reaction Si3H8* → SiH3SiH2* + SiH3* on Si-terminated C54-TiSi2(111) precovered with 10.3 Cl per nm², supercell area of 1.36 nm² by RPBE//rev-vdW-DF2 (remark: not checked against measurements; the surface itself rearranges; the layer rearranges into a lower form than its reference; an adsorbed state may be short-lived; it may split as it lands; the layer rearranges into a higher form than its reference, and a lower one may exist; the layer has a lower arrangement that the search missed; may include a further rebuilding of the surface) -> reaction energy relative to isolated adsorbed species, without coadsorbate interactions 1.57 eV
reaction Al(CH3CH(CH2)CH3)2(iPr-amd)* → Al(CH3CH(CH2)CH3)(iPr-amd)* + CH3CH(CH2)CH3* on Al/Co-terminated CoAl(110), iPr-amd: N,N'-diisopropylacetamidinate by harmonic transition-state theory on r2SCAN+rVV10//rev-vdW-DF2 (remark: the same calculation in rev-vdW-DF2 missed its lab check on barriers; the slab's lower magnetic state isn't used; further bonds break past the saddle) -> log10 of the rate constant of the forward reaction in s⁻¹ at 200 °C 12.1, log10 of the rate constant of the forward reaction in s⁻¹ at 300 °C 12.3, log10 of the rate constant of the forward reaction in s⁻¹ at 400 °C 12.4, log10 of the backward rate constant in site⁻¹ s⁻¹ at 300 °C and unit coverages 1.5, log10 of the reaction probability per gas-surface collision at 300 °C 0.0
amorphous InGaZnO4 of low density (5.24 g/cm³), In atom (neighbours O at 2.10, 2.15, 2.18, 2.27 and 2.33 Å; nearest metal Ga at 2.92 Å; 2.03 Å from the defect) at an O vacancy (charge +1; the missing O was bonded to 2 In and 1 Zn; nearest metals In at 2.0 Å, In at 2.0 Å, Zn at 2.2 Å, Zn at 3.1 Å and Ga at 3.1 Å) by HSE06 on r2SCAN geometries (remark: a learned potential made the glass; this form is never the stable one in HSE06) -> integrated s spin density within the atom's PAW sphere 0.036 electrons, l = 1 projected spin population in the atom's PAW augmentation sphere 0.028 electrons, on-site d spin population (PAW sphere) 0.007 electrons
ordered Hf0.5Zr0.5O2 (P-1), germanium on the hafnium site, chemically ordered alloy, growth conditions giving the lowest formation energy, Δμ(Ge) = -3.38 eV, Δμ(Hf) = -9.21 eV with respect to elemental Ge and Hf by r2SCAN with HSE06 band edges + a polaron self-interaction correction (remark: not checked against measurements) -> E_form at the VBM (q = +1) 0.54 eV
amorphous In-Zn oxide (In:Zn = 2:1), O atom (bonded to 4 In at 2.14 to 2.33 Å), defect-free, quenched sample 2 by LAK on r2SCAN geometries (remark: such values missed their lab check; a learned potential made the glass) -> ¹⁷O quadrupolar coupling constant C_Q 1.07 MHz
SiHCl3 adsorbed on α-quartz SiO2(0001) with 9.7 geminal silanols per nm², coverage 0.70 per nm², intact by rev-vdW-DF2//r2SCAN+rVV10 (remark: the same calculation in r2SCAN+rVV10 missed its lab check) -> E_ads (negative for stable adsorption) -0.30 eV
oxidation of the Ge–H bond in the germanium cluster model GeH(GeH3)2-H by HO2⁻ in water, etchant conc. 1 M, single-step oxidation, 3 added explicit H₂O by PBE0-D3(BJ)/SMD//B3LYP-D4 (remark: this method missed its lab check) -> reactant-complex free energy at 25 °C, referenced to the free reactants 19.5 kJ/mol, ΔG(separated reactants → TS, 25 °C) for concerted formation of Ge–O and H–O and cleavage of Ge–H and O–O 108.7 kJ/mol, Gibbs free energy of the product complex relative to the separated reactants at 25 °C -333.9 kJ/mol
the gas-phase dissociative ionization e⁻ + Rh(CO)(NO) → Rh(NO) + CO⁺ + 2 e⁻ by CCSD(T)//ωB97X-D3(BJ) (remark: not checked against measurements; some of this molecule's thresholds have a large triples correction) -> reaction threshold energy from thermochemistry at 0 K 15.86 eV
t-phase Hf0.5Zr0.5O2 (space group P42/nmc) with 12.5 cation% Sc and 12.5 cation% Nb, fully relaxed, single Hf12Zr12Sc4Nb4O64 SQS by r2SCAN+rVV10 (remark: not checked against measurements) -> VRH bulk modulus 167 GPa, G_H 45 GPa
Hf(HI)(NH)* fragmentation step giving Hf(NH)* + HI* on a HfN(100) slab with an Hf/N mixed termination by RPBE//rev-vdW-DF2 (remark: the program warned about an electronic state; freeing the products takes more than this barrier; a reactant or product has no intact minimum; further bonds break past the saddle) -> barrier height from the adsorbed reactant to the transition state 0.46 eV
the aqueous cleavage of the Si-C bond of Si(OH)3-C≡CH (a cluster model of a low-k film, as made or after a plasma) by F⁻, 3 further explicit waters, etchant at 1 mol/L, associative path by PBE0-D3(BJ)/SMD//B3LYP-D4 (remark: this method missed its lab check) -> Gibbs free energy of the product complex relative to the separated reactants at 25 °C -25.4 kJ/mol
polar o-HfO2 with 3.12% of the cations replaced by Ba and 1.56% of the O sites left vacant as compensation, (111) film, +3% biaxial strain, one Hf31BaO63 SQS by r2SCAN+rVV10 -> effective CN of Ba 7.0, mean bond length around Ba 2.613 Å, effective CN of Hf 6.4, mean bond length around Hf 2.135 Å, effective CN of O 3.2, mean bond length around O 2.137 Å
gaseous SeO2Br2, name: dibromodioxoselenium by binary-encounter-Bethe (BEB) theory on Hartree-Fock orbitals with an ωB97M-V threshold (remark: not checked against measurements) -> peak value of the total electron ionisation cross-section Q_ion 12.0 Å², electron ionization (EI) cross-section peak energy 79 eV
Ge–Si bond oxidation in Ge(SiH3)2F-SiH3 (SiGe model cluster) by aqueous HO2⁻, explicit solvation by 3 extra H2O, etchant conc. 1 M, nonconcerted oxidation, alternate mechanism to the lowest found by ωB97M-V/C-PCM//B3LYP-D4 (remark: this method missed its lab check; rough, as a constrained structure stands in for a saddle; ωB97M-V's barriers for Ge and SiGe are far above those from measured etch rates) -> overall free-energy barrier ΔG‡ (25 °C, largest climb from the reactants or any earlier minimum) 35.9 kJ/mol
Ir (Fm-3m), randomly placed Si atoms on Ir sites, 5.8 per 100 lattice sites, atoms at rest, averaged over directions by LDA + Kubo-Greenwood on PBEsol geometries (remark: not checked against measurements) -> ρ_res 25.1 μΩ-cm, specific residual resistivity of the defects ρ_0/c 4.4 μΩ cm per % of sites
surface reaction CCHCHCO_ads → CCCHCO_ads + H_ads on single-crystal Mo(110) by harmonic transition-state theory on rev-vdW-DF2 (remark: this method missed its lab check on barriers) -> log10 of the rate constant of the forward reaction in s⁻¹ at 200 °C 3.5, log10 of the rate constant of the forward reaction in s⁻¹ at 300 °C 5.2, log10 of the rate constant of the forward reaction in s⁻¹ at 400 °C 6.5, log10 of the backward rate constant in site⁻¹ s⁻¹ at 300 °C and unit coverages 4.2
gas-phase DEA reaction SiFClBrI + e⁻ → SiFClBr⁻ + I by B2GP-PLYP-D3(BJ)//ωB97X-D3(BJ) (remark: not checked against measurements) -> reaction threshold energy from thermochemistry at 0 K 0.31 eV
the reaction acac* → CH3C(O)CHC(CH2)O* + H* on Pt(111), acac: acetylacetonate by r2SCAN+rVV10//rev-vdW-DF2 (remark: the same calculation in rev-vdW-DF2 missed its lab check) -> barrier height from the adsorbed reactant to the transition state 0.66 eV
rs-AlN with 4.17 cation% Mg and 4.17 cation% Zr, fully relaxed, single Al44Mg2Zr2N48 SQS by r2SCAN+rVV10 -> mean Bader charge on Al atoms 2.54 e, mean Bader charge on Zr atoms 2.38 e, mean Bader charge on Mg atoms 1.71 e, mean Bader charge on N atoms -2.50 e
free-standing (101) slab of polar orthorhombic (Pca21) ZrO2 with 8 cation layers, P along c, adsorption of 1 NH2⁻ on the P+ surface and 1 H⁺ on the P− surface per 37 Å² by r2SCAN on r2SCAN+rVV10 geometries (remark: not checked against measurements; sensitive to the arrangement of H) -> E_vac at the face with positive polarisation charge referenced to E_vac at the face with negative polarisation charge 0.18 eV
zinc-blende indium(III) phosphide, lithium on the indium site, charge state -2, free-carrier scattering neglected by HSE06 (partly with r2SCAN force constants) + T-matrix and Boltzmann transport (remark: the same calculation in r2SCAN missed its lab check on dopants that give free carriers; the defect's scattering is probably a little low; the change in the bonds probably reaches beyond the atoms calculated) -> defect density threshold for 10% suppression of κ_ph at T = 300 K 2.9e+18 per cm³, defect density threshold for 50% suppression of κ_ph at T = 300 K 3.9e+19 per cm³
gas-phase electron-impact dissociative ionization e + SiF2ClBr → SiF2Br⁺ + Cl + 2e by ωB97M-V//ωB97X-D3(BJ) (remark: not checked against measurements) -> reaction threshold energy from thermochemistry at 0 K 13.22 eV
hydrogenated amorphous silicon carbide (SiC:H) with 42% H (modelled as Si40C44H60), one Ne atom, at one cell's lowest site, centred 2.33 Å from the nearest atom of the undisturbed glass, closest contact Ne to H 2.38 Å, at rest by r2SCAN+rVV10 (remark: the glass is a bond-switching model) -> harmonic wavenumber ν̃ of the highest-frequency guest mode in a rigid glass matrix 120 cm^-1, 2nd largest harmonic wavenumber of the guest species with the host immobilized 90 cm^-1, ω_harm of the guest (3rd highest mode, fixed host) 40 cm^-1
a-InGaZnO (In:Ga:Zn = 3:1:2), O atom (bonded to 3 In and 1 Zn at 1.92 to 2.23 Å), quenched structure 1, no defects by r2SCAN with semicore states (remark: such values missed their lab check; a learned potential made the glass; the sign means little, as η is near 1) -> ¹⁷O quadrupolar coupling constant C_Q 1.42 MHz